Simulation summary

We ran r2SCAN+rVV10 on Cd1 Hg2 (I4/mmm) and found that its net magnetic moment μ is 0.00 μB/atom.
When Pb3CdI8 (R-3m) is calculated with HSE, the calculated energy band gap is 2.77 eV.
When Ag3 Cs1 S2 (P-3m1) is calculated with DD-r2SCANH with spin-orbit coupling, the difference between the lowest direct and fundamental band gaps (E_dir − Eg) in DD-r2SCANH is 0.43 eV.
When Ir1 Mg1 (Pm-3m) is calculated with r²SCAN, the net magnetic moment μ is 0.00 μB/atom.
We ran PBEsol, Reuss's bound at 300 K on Er1 Mg1 Zn2 (Fm-3m) and found that its PBEsol-calculated K_Reuss at room temperature is 65.1 GPa.
When Ba1 Bi1 Br2 Rb1 (P4/nmm) is calculated with r2SCAN+rVV10, the average volume per atom is 36.4 A^3/atom.
We ran HSE on Li2 O6 Ti1 W1 (R3) and found that its calculated energy band gap is 5.31 eV.
When Cd1 In1 Li1 S2 (R3m) is calculated with r²SCAN, the static relative permittivity is 17.2.